Calculated properties

Calculations on the etch step (*O)3SiCl + H2O(g) → (*O)3Si(OH) + HCl(g) (H2O replacing Cl) on α-cristobalite SiO2(101) slab terminated by 4.9 single Si–OH groups per nm² of surface (1.63 nm² cell) with RPBE//r²SCAN+rVV10 (remark: not checked against measurements) yield an adsorption energy before reaction (negative if bound) of -0.40 eV, a reaction energy (from the separated reactants to the separated products) of -0.14 eV, a reaction energy (from the separated reactants to the adsorbed products, before desorption) of -0.28 eV and a desorption energy of the gaseous product of 0.14 eV. With ωB97M-V/SMD//B3LYP-D4, we obtain for the aqueous cleavage of the Si-As bond of Si(OH)3-AsH2 (a cluster model of arsenic-doped silicon) by water (3 further explicit waters, in pure water, associative path) (remark: this method missed its lab check) a gas-phase electronic part of the Gibbs energy barrier at 25 °C of 71.3 kJ/mol, a continuum solvation part of the Gibbs energy barrier at 25 °C of -33.6 kJ/mol, a zero-point part of the Gibbs energy barrier at 25 °C of -2.1 kJ/mol, a thermal enthalpy part of the Gibbs energy barrier at 25 °C of 2.9 kJ/mol and an entropic (-TΔS) part of the Gibbs energy barrier at 25 °C of 34.4 kJ/mol. With ωB97M-V//r²SCAN+rVV10, we obtain for the reaction Zn* + 2 CF3COOH(g) → Zn vacancy holding 2 H + Zn(CF3COO)2(g) at a top Zn atom (originally bonded to 3 O) on clean wurtzite ZnO(10-10) surface (1.34 nm² cell) (remark: r2SCAN+rVV10 missed its lab check on which materials etch) an overall reaction energy per atom removed of -0.35 eV. Calculations on the reaction (Cp)* → cyclo[CCHCHCHCH]* + H* on Ni/Si-terminated NiSi(010) (axes b < a < c) with harmonic transition-state theory on optB88-vdW//rev-vdW-DF2 (remark: the same calculation in rev-vdW-DF2 missed its lab check on barriers; a much lower path may exist) yield a log10 of the forward rate constant in s⁻¹ (200 °C) of 0.0, a log10 of the forward rate constant in s⁻¹ (300 °C) of 2.5, a log10 of the forward rate constant in s⁻¹ (400 °C) of 4.3 and a log10 of the backward rate constant in s⁻¹ (300 °C, per site at unit coverages) of 2.8. Calculations on an isolated Y⁰–Te⁰ atom pair (lowest electronic state found, head-on collision, by centre-of-mass energy) with scalar-relativistic LDA (remark: not checked against measurements) yield a distance of closest approach (at 1 eV) of 1.988 Å, a distance of closest approach (at 3 eV) of 1.925 Å, a distance of closest approach (at 10 eV) of 1.775 Å, a distance of closest approach (at 30 eV) of 1.545 Å, a distance of closest approach (at 100 eV) of 1.233 Å and a distance of closest approach (at 300 eV) of 0.953 Å. With r²SCAN on HSE06 geometries, we obtain for a missing In atom (VIn) in InGaZnO4 (IGZO) [P2/m, monoclinic] (Ga and Zn ordered in rows, charge -1, spin 1, on the In site with 6 O at a mean 2.19 Å, about C2h symmetry) (remark: this charge is never the stable one) a net spin on all the Ga atoms of -0.01 electrons, a net spin on all the In atoms of -0.02 electrons, a net spin on all the O atoms of 1.98 electrons and a net spin on all the Zn atoms of 0.05 electrons. Calculations on Co(NH2)2 → Co(NH2) + NH2 (gas phase) with PBE0-D3(BJ)//ωB97X-D3(BJ) (remark: not checked against measurements) yield a bond dissociation energy at 0 K of 3.54 eV. Calculations on a Ga atom (bonded to 5 O; 2.84 Å from the defect) at interstitial H (charge -1; as H on metal; nearest metals In at 1.8 Å, In at 2.0 Å, Ga at 2.8 Å, In at 3.0 Å and In at 3.6 Å) in amorphous In-Ga-O with In:Ga = 1:2 with DFT (r2SCAN) (remark: not checked against measurements; a learned potential made the glass; usually not the lowest form at this charge; includes a lasting rearrangement of the glass; without the cell's charged background, about 0.2 eV higher per unit of positive charge; with the core hole its sign may differ) yield an initial-state Ga 1s binding-energy shift (relative to its element's mean in the defect-free film) of -0.54 eV and an initial-state Ga 1s binding-energy shift (relative to the same atom without the defect) of -0.14 eV. With LC-ωPBE-D3(BJ)/SMD//B3LYP-D4, we obtain for hydrolysis of the In–Sb bond in the InSb cluster model InCl2(H2O)-SbH2 by H2O in aqueous solution (3 further explicit waters, in pure water, hydrolysis) (remark: this method missed its lab check; includes the metal's uptake of water; the metal may hold too few waters) a Gibbs energy of the reactant complex relative to the separated reactants (25 °C) of 1.0 kJ/mol, a Gibbs energy of the first transition state relative to the separated reactants (H transfer, 25 °C) of 100.7 kJ/mol, a Gibbs energy of the intermediate relative to the separated reactants (with the bond whole and no new group other than water on the metal, 25 °C) of 58.8 kJ/mol, a Gibbs energy of the second transition state relative to the separated reactants (In-Sb breaks, 25 °C) of 64.6 kJ/mol and a Gibbs energy of the product complex relative to the separated reactants (25 °C) of 58.9 kJ/mol. Calculations on a C atom (in C11H22HfN3; bonded to H and 2 C, and to Al and Ru of the surface) of reacted HfCp(NMe2)3 (split into C11H22HfN3 (on Al and Ru) and H (on Ru)) on RuAl(110) (clean surface) (coverage 1.00 per nm²) with r²SCAN ΔSCF on r²SCAN+rVV10 geometries (remark: its lab check passed, but had no case like this; other products may be lower) yield a core-level C 1s binding energy (from the Fermi level, calibrated to one measured line) of 284.40 eV. Calculations on the vacancy left by removing one Si atom from the Si-terminated (021) surface of C49 ZrSi2 (ideal cut) with RPBE (remark: not checked against measurements; another, rearranged cut of this plane is lower; this ideal face wouldn't be stable in equilibrium) yield an effective formation energy (against the bulk, stoichiometric crystal at 300 °C) of 0.39 eV. With HISS, we obtain for a dangling bond of O3≡Si• type near the SiO2/Si0.5Ge0.5(001) interface (Si0.5Ge0.5 strained to Si) (3.6 Å into the amorphous SiO2 from interface 2, total charge 0, reaction: Si• + H2 → Si-H + H) (remark: one path at one site in one model; the same calculation in HSE06 missed its lab check) an energy of the initial state relative to the neutral dangling bond alone and H2 in the gas of 0.01 eV, an energy of the transition state relative to the neutral dangling bond alone and H2 in the gas of 0.48 eV, an energy of the final state relative to the neutral dangling bond alone and H2 in the gas of 0.24 eV and a reaction energy from separated reactants to separated products of 0.22 eV.